| crystal | symmetry | case | theory | remark | result |
|---|---|---|---|---|---|
| SrS3 | P-421m | (100) facet, t_film = 10.0 Å | DFT-HSE06 | - | surface energy per unit area 0.35 J/m2 |
| Ba2H3I | P-3m1 | neutral I monovacancy (VI), simulation box of 24 atoms | optB88-vdW | - | calculated largest eigenvalue gap in the neighborhood of the Fermi level 1.414 eV; calculated E_gap (HOMO-LUMO) 0.000 eV |
| LaCuIn | P-62m | (10-10) facet, t_film = 19.3 Å | BEEF-vdW | - | vacuum work function 3.06 eV |
| IrCo3 | P-6m2 | (11-20) facet, t_film = 6.4 Å | DFT-HSE06 | - | vacuum work function 4.49 eV |
| CaAg2SnS4 | I-42m | (100) facet, t_film = 15.3 Å | DFT-HSE06 | - | calculated band gap 2.27 eV |
| Nb2WSi4Ge2 | C2 | - | DFT-r2SCAN | - | average volume per atom 14.7 Å3/atom |
| MgZn6S7 | R3m | As-for-S substitution (AsS) (site 7 of 7), substituted fraction x = 1/21 | r²SCAN+D4 | - | ΔE_sub 3.69 eV |
| Ti2RuFe2IrZnGa | I212121 | - | DFT-PBEsol | - | average volume per atom 13.0 Å3/atom |
| zinc-blende ZnS | - | Re-for-Zn substitution (ReZn), substituted fraction x = 1/16 | DFT-r2SCAN | - | ΔE_sub 5.06 eV |
| Zr6VSb2 | P31m | Pb-for-Sb substitution (Pb_{Sb}), substituted fraction x = 1/6 | DFT-HSE06 | - | ΔE_sub 1.35 eV |
| Sc10Ga3Bi3 | P-62m | - | DFT-r2SCAN | - | DOS near E_F (about ±0.4 eV) 0.691 states/eV per atom |
| DyRh2Si2 | I4/mmm | Zr substituting for Dy, 1 in 5 | DFT-r2SCAN | doubtful: it includes the strain energy of another functional's geometry | ΔE_sub 0.68 eV |
| CaPtAl | - | slab cut parallel to the (10-10) plane, film thickness ~12 Å, plane indexed on the ordered lattice | N12 | - | vacuum work function 2.32 eV |
| SnGeTe3 | P-31m | 2D form, 2-layer | HISS | - | vacuum work function 5.20 eV |
| Ir2Sn3 | C2/c | - | DFT-r2SCAN | - | lattice constant a 11.91 angstrom; length of lattice vector b 6.098 angstrom; lattice parameter c 7.202 angstrom; theoretical density 11.30 g/cm^3; mean nearest-neighbor separation 2.613 angstrom; ∠(a, c) of the conventional cell 123.7 ° |
| KAsSeO6 | P312 | (11-20) facet, t_film = 9.7 Å | DFT-HSE06 | - | calculated band gap 4.24 eV |
| Ta2Nb3VC3 | P3m1 | Ti-for-vanadium substitution (Ti_{V}), substituted fraction x = 1/4 | DFT-HSE06 | - | ΔE_sub -0.54 eV |
| AgIn3As2Te2 | P-4m2 | Ga-for-In substitution (GaIn) (next to 2 As and 2 Te), substituted fraction x = 1/12 | DFT-r2SCAN | - | ΔE_sub 0.13 eV |
| BaCu | R-3m | (11-20) surface, 8.7 Å film | r²SCAN+SOC | - | calculated band gap 0.00 eV |
| Cs2RbFeF6 | Fm-3m | - | PBEsol+DMFT | - | largest lasting magnetic moment of any d shell in the paramagnetic regime 4.807 μ_B; largest equal-time local magnetic moment of any d shell 4.825 μ_B |
| Hf3S5Te | P3m1 | - | rev-vdW-DF2 | doubtful | DOS near E_F (about ±0.4 eV) 0.184 states/eV per atom |
| Hf4NbCN4 | R3m | neutral interstitial H (H_{i}), simulation box of 30 atoms | r²SCAN+SOC | - | DOS near E_F (about ±0.4 eV) 0.288 states/eV per atom |
| NiAuIn2 | P-3m1 | (10-10) facet, t_film = 10.8 Å | BEEF-vdW | doubtful: it includes the strain energy of another functional's geometry | surface energy per unit area 0.74 J/m2 |
| Cu2ZnSnS4 | I-4 | Ga substituting for Cu (site 1 of 2), 1 in 10 | DFT-r2SCAN | - | calculated largest eigenvalue gap in the neighborhood of the Fermi level 0.451 eV; calculated E_gap (HOMO-LUMO) 0.000 eV |